DFT results

CH3CH2I adsorbed on Ru(0001) precovered with 1.3 dmpd per nm², 1.59 nm² cell, dmpd: 2,4-dimethylpentadienyl | r2SCAN+rVV10//rev-vdW-DF2 (remark: the same calculation in rev-vdW-DF2 missed its lab check on clean surfaces; the clean surface's cell may differ in width) | shift in adsorption energy vs. the clean surface (positive if weaker): 0.18 eV